r2SCAN meta-GGA run on Zr3Co [Cmcm, #63] finished: modulus of rigidity (G) = 40 GPa, Young's modulus = 106 GPa
r2SCAN meta-GGA run on NaSrTlSn [F-43m] finished: modulus of rigidity (G) = 10.7 GPa, Young's modulus = 29 GPa
r²SCAN+rVV10 run on BiCuSe2 [P3m1, #156] finished: modulus of rigidity (G) = 24 GPa, Young's modulus = 64 GPa
r2SCAN meta-GGA run on Nb5Al4C8 [R-3m, #166] finished: modulus of rigidity (G) = 164 GPa, Young's modulus = 402 GPa
r2SCAN meta-GGA run on MnBe2 [P63/mmc], no spin finished: modulus of rigidity (G) = 181 GPa, Young's modulus = 417 GPa
r2SCAN meta-GGA run on LaAuSb [P6_3/mmc, #194] finished: modulus of rigidity (G) = 36 GPa, Young's modulus = 93 GPa
r2SCAN meta-GGA run on Nb2OsB2 [P4/mbm, #127] finished: modulus of rigidity (G) = 174 GPa, Young's modulus = 436 GPa
r2SCAN meta-GGA run on Ta3B8 [C2/m, #12] finished: modulus of rigidity (G) = 245 GPa, Young's modulus = 568 GPa
r2SCAN meta-GGA run on Cr3MnB2 [F222, #22] finished: modulus of rigidity (G) = 190 GPa, Young's modulus = 450 GPa
r2SCAN meta-GGA run on RuIr3 [I4/mmm] finished: modulus of rigidity (G) = 244 GPa, Young's modulus = 601 GPa
DFT (PBE) run on LaRu2Al2B [P4/mmm, #123] finished: modulus of rigidity (G) = 93 GPa, Young's modulus = 227 GPa
r2SCAN meta-GGA run on GdPd2In [Fm-3m, #225] finished: modulus of rigidity (G) = 27 GPa, Young's modulus = 74 GPa
r2SCAN meta-GGA run on LaNiC2 [Amm2] finished: modulus of rigidity (G) = 83 GPa, Young's modulus = 207 GPa
DFT (PBE) run on NaCeSi2N4 [I-4] finished: modulus of rigidity (G) = 69.3 GPa, Young's modulus = 178 GPa
r2SCAN meta-GGA run on tetragonal yttrium oxyfluoride [P4/nmm, #129] finished: modulus of rigidity (G) = 57 GPa, Young's modulus = 149 GPa
r²SCAN+rVV10 run on LiZnSb [F-43m] finished: modulus of rigidity (G) = 32 GPa, Young's modulus = 79 GPa
r2SCAN meta-GGA run on TaMo3B2C2 [Amm2, #38] finished: modulus of rigidity (G) = 213 GPa, Young's modulus = 526 GPa
DFT (PBE) run on CaMgZn [Pnma] finished: modulus of rigidity (G) = 16 GPa, Young's modulus = 42 GPa
r2SCAN meta-GGA run on Zr3Be5Zn [P-6m2, #187] finished: modulus of rigidity (G) = 89 GPa, Young's modulus = 215 GPa
DFT (PBE) run on BaNdB8 [Cmmm] finished: modulus of rigidity (G) = 131 GPa, Young's modulus = 304 GPa
r2SCAN meta-GGA run on WRe2B [Pnma, #62], spin polarization neglected finished: modulus of rigidity (G) = 156 GPa, Young's modulus = 411 GPa
r2SCAN meta-GGA run on LaRu2AsP [P4/nmm, #129] finished: modulus of rigidity (G) = 59 GPa, Young's modulus = 152 GPa
DFT (PBE) run on InAlO3 [R3c, #161] finished: modulus of rigidity (G) = 94 GPa, Young's modulus = 238 GPa
r²SCAN+rVV10 run on TeO3 [R-3c] finished: modulus of rigidity (G) = 117 GPa, Young's modulus = 265 GPa